| Compound | Space group | Case | Theory | Remark | Result |
|---|---|---|---|---|---|
| gaseous CuCp(C2H4) | - | name: (cyclopentadienyl)(ethylene)copper | binary-encounter-Bethe (BEB) theory on G0W0 levels//ωB97X-D3(BJ) | not checked against measurements | total EI cross section (50 eV) 19.6 Å²; total EI cross section (70 eV) 21.1 Å²; total EI cross section (100 eV) 21.0 Å²; total EI cross section (200 eV) 17.6 Å²; total EI cross section (500 eV) 11.0 Å²; total EI cross section (1000 eV) 6.86 Å² |
| nickel monoaluminide (NiAl) | Pm-3m, cubic | Be-for-Ni substitution (Be_{Ni}), rich limits from the elemental reference phases or the onset of spontaneous vacancy formation, neglecting secondary compound phases | PBEsol on r²SCAN geometries | not checked against measurements | dissolution energy of Be from bulk Be (Ni-rich) 1.39 eV; dissolution energy of Be from bulk Be (Al-rich) 0.27 eV |
| otherwise clean Si0.25Ge0.75(001)-2×1 | - | loss peak (mostly the Si-H stretch of SiH bonded to three Ge) in the infrared difference spectrum (after less before, reacting groups only, field normal to the surface, 20 cm-1 line width) of the step H* + H* → H2(g) (at neighbouring atoms of two dimers in one row (Si-H and Si-H)), supercell cross-section 2.5 nm² | r²SCAN+rVV10 | the product may have lower forms | harmonic frequency 2140 cm-1 |
| amorphous AlN with one added Ti atom | - | q = +1, midgap Fermi level, mean over the most stable site in each supercell | HSE06 on r²SCAN geometries | not checked against measurements; a learned potential made the glass; an electronic state is unsure | solution energy relative to a free Ti atom -4.43 eV |
| amorphous In-Ga mixed oxide with a molar In-to-Ga ratio of 2:1 | - | In atom (bonded to 6 O; 3.12 Å from the defect) at interstitial H (charge +1; as a hydroxyl; nearest metals Ga at 2.6 Å, In at 2.7 Å, In at 2.8 Å, In at 2.8 Å and Ga at 3.1 Å) | LAK on r²SCAN geometries | such values missed their lab check, which had only other elements; a learned potential made the glass | ¹¹⁵In nuclear quadrupole coupling constant (C_Q) -221 MHz |
| cubic SrTiO3 (Pm-3m) with Nb on 12.5% of the Ti sites (2.1×10²¹ cm⁻³) | - | periodic array of neutral dopants, at the undoped r2SCAN lattice, no spin-orbit coupling | HSE06 on r²SCAN geometries | not checked against measurements; forms that distort the whole host were lower | change in VBM energy due to doping, with the host atom cores as reference -0.175 eV; remaining spectral weight at the top of the valence band 100 %; Nb character of the VBM 0.0 %; conduction-band shift ΔE_c relative to the undoped crystal, aligned at the host cores -0.121 eV; Bloch spectral weight of the CB edge 79 %; Nb contribution to the conduction band minimum 20 % |
| 0.5 ML O(3-fold hollow)/W(110)-(2×1) | - | In atom (in C2H6In; bonded to 2 C, and to 3 W of the surface) of the adsorbed product of the step InMe3 → InMe2* + Me*, 0.88 nm⁻² coverage | r²SCAN on r²SCAN+rVV10 geometries | the product may have lower forms | Q_Bader of In (ground state) 0.90 e; atoms-in-molecules (AIM) charge on In with the core vacancy present and its charge counted 0.99 e; increase in the adsorbate's Bader electron population with the core hole (an overestimate of the charge transfer) 0.85 |
| NH2 on Ru/Si-terminated RuSi(110) (CsCl type) with 6.2 N/nm² precoverage | - | cell cross-section 0.97 nm^2 | rev-vdW-DF2 | this method missed its lab check on clean surfaces; the surface itself rearranges; an adsorbed state may be short-lived | formation energy with NH3(g) and H2(g) as reference states -0.60 eV; ΔE_ads relative to the clean surface (positive = weaker adsorption) -0.30 eV |
| GaMe3 adsorbed on bare tetragonal W2N(001), of the β-Mo2N type | - | coverage 0.68 per nm², reacted: split into GaCH3 (on W) and 2 × CH3 (on W), 2 Ga-C bonds opened | r²SCAN+rVV10 | this method missed its lab check; the surface is metastable, as it has a lower form; other products may be lower | energy change on reactive adsorption of the gas-phase molecule (negative if exothermic) -3.53 eV |
| aluminum nitride (AlN) | - | Be–Hf defect pair (Be_{Al}–Hf_{Al}), lowest-energy configuration for each charge state | HSE06 | not checked against measurements | formation energy relative to the unstrained crystal at -1.5% hydrostatic volume strain, defect charge 0 58 meV; formation energy relative to the unstrained crystal at +1.5% hydrostatic volume strain, defect charge 0 -59 meV; E_form(ε_biax = -2%) − E_form(ε_biax = 0), (001) plane, q = 0 245 meV; E_form(ε_biax = +2%) − E_form(ε_biax = 0), (001) plane, q = 0 -309 meV; strain-induced shift in formation energy for the lowest-energy defect orientation, uniaxial stress along [100], -1% strain, q = 0 45 meV; strain-induced shift in formation energy for the lowest-energy defect orientation, uniaxial stress along [100], +1% strain, q = 0 -54 meV |
| isolated Cr adatom at the B-type step (triangular microfacet) on Hf(0001) | - | - | RPBE | the same calculation in r2SCAN+rVV10 missed its lab check on barriers; the search for paths was incomplete; a saddle lies slightly off the traced path | energy barrier for adatom hops across the upper terrace 0.066 eV; E_d for hopping along the lower side of the step edge 0.206 eV; energy barrier for an adatom at the upper step edge to hop down to the lower terrace 0.975 eV; saddle-point energy for hopping down the step relative to the terrace-diffusion saddle point 0.977 eV; activation energy for step descent via the exchange mechanism, starting at the upper edge 0.664 eV; Schwoebel barrier for exchange at the step edge (descent saddle less terrace saddle) 0.666 eV |
| 2H-WS2 (space group P63/mmc) doped with 2.3×10²¹ cm⁻³ tellurium occupying 6.25% of the sulfur sites | - | ordered uncharged dopants in a bulk layered crystal, r2SCAN+rVV10-optimized lattice of the undoped material, spin-orbit effects ignored | TASK on r²SCAN+rVV10 geometries | not checked against measurements | change in VBM energy due to doping, with the host atom cores as reference 0.062 eV; remaining spectral weight at the top of the valence band 95 %; Te character of the VBM 1.3 %; conduction-band shift ΔE_c relative to the undoped crystal, aligned at the host cores -0.067 eV; Bloch spectral weight of the CB edge 94 %; Te contribution to the conduction band minimum 4.2 % |